Simulation summary

[r2SCAN] BN in P63mc, I2 stacking fault on (0001), repeated every 50 Å (remark: not checked against measurements; a shift away from the gap comes only from the repetition): theoretical band gap narrowing = -0.043 eV, valence band edge relative to the perfect crystal's = -0.001 eV, conduction band edge relative to the perfect crystal's = 0.043 eV